DFT results

tetragonal LaSbOTe₂ [P4/nmm] | r²SCAN+rVV10 | Te 5p orbital occupancy per atom 4.4 | occupied Te 5p band center relative to the Fermi level -2.32 eV
triclinic C₁₂H₁₆N₂O₅ [P1̄] | r²SCAN+rVV10 | mean atomic volume 8.5 Å³/atom
tetragonal DyB₂C₂ [P4/mbm] | r²SCAN | formation enthalpy -0.55 eV atom⁻¹
triclinic NaAg₂NiCl₆ [P1] | HSE06 | calculated bandgap energy 0.63 eV
orthorhombic La₂FeC₄ [Ibam] | r²SCAN | bulk modulus 105 GPa
Cu(AsF6)2 [P-1] | r²SCAN+rVV10 shifted to the HSE06 gap | energy at which direct absorption first reaches 1 per micrometre 4.87 eV | calculated optical absorption onset relative to Eg 0.01 eV | energy at which direct absorption first reaches 10 per micrometre 7.60 eV | direct absorption coefficient at 589 nm 0.00 per μm | theoretical maximum power conversion efficiency of a 0.5 μm thick solar cell from direct absorption 0.0 %
CuAuSb4 [P21/c] | r²SCAN | minimum Cu–Sb interatomic distance 2.65 angstrom | minimum Au–Sb interatomic distance 2.77 angstrom
orthorhombic BaMgAg₂Ga [Imm2] | r²SCAN | mean atomic volume 24.9 Å³/atom
rhombohedral gallium(II) sulfide [R3m] | r²SCAN+rVV10 | shear modulus μ 23.3 GPa | elastic modulus (E) 57.5 GPa | lateral contraction ratio ν 0.23 | density ρ 3.92 g cm⁻³ | bulk modulus B 28.3 GPa | universal anisotropy 3.7 [experiment: GaS (P63/mmc): bulk modulus 37 GPa; GaS (hexagonal (lamellar), P63/mmc): density 3.86 g/cm³]
tetragonal LaMg₂Ag₃ [P4/mmm] | r²SCAN | spectral extent of optical hyperbolicity 0.00 eV | average interband ε₂ between 800 and 2500 nm 41
tetragonal LiBa₂Pd₄Bi₃ [P4̄m2] | r²SCAN+rVV10 | bare Drude plasma energy 3.12 eV | lowest principal unscreened plasma frequency 1.85 eV | lowest plasmon energy 10.81 eV | localized surface plasmon resonance quality factor −ε1/ε2 at 633 nm 0.16 | αs (opaque sample) 50 % | luminous transmittance of a 10 nm thick film 47 %
Ni3PtN [Pm-3m] | r²SCAN | average spin moment ms per Ni site including the moments it induces 0.46 μB | average spin moment ms per Pt site including the moments it induces 0.21 μB